Q: What does bond-order (force field) give for hexagonal CdSe ((0001) plane strained biaxially by -0.8%) (remark: without LO-TO splitting)?
A: The highest optical phonon frequency at Γ is 232 cm⁻¹.

Task: estimate the CHGNet 0.3.0 (machine-learned potential) result for SnPb3S4 (#65) (remark: without LO-TO splitting).
Answer: highest optical phonon frequency at Γ 243 cm⁻¹

Q: What does GGA-PBE give for BeZnS2 (#156) (remark: without LO-TO splitting)?
A: The highest optical phonon frequency at Γ is 550 cm⁻¹.

Q: What does MACE-MPA-0 (machine-learned potential) give for FePI (Pmn21) (+2% uniaxial strain along [010], other dimensions held) (remark: doubtful: it relaxed to a cell whose proportions differ from the given one's by over 8%; without LO-TO splitting)?
A: The highest optical phonon frequency at Γ is 252 cm⁻¹.

Task: estimate the EAM (force field) result for TaW2 (#69) ((001) plane strained biaxially by +0.75%) (remark: without LO-TO splitting).
Answer: highest optical phonon frequency at Γ 200 cm⁻¹

Task: estimate the MACE-MPA-0 (machine-learned potential) result for Mg3Cu3As4 (#215) (remark: without LO-TO splitting).
Answer: highest optical phonon frequency at Γ 259 cm⁻¹

Task: estimate the GGA-PBE result for BaSrNb2O6 (#123) (remark: without LO-TO splitting).
Answer: highest optical phonon frequency at Γ 628 cm⁻¹

Task: estimate the PET-OMAD-S (machine-learned potential) result for BaAl2HfO6 (#123) (at 6 GPa) (remark: without LO-TO splitting).
Answer: highest optical phonon frequency at Γ 895 cm⁻¹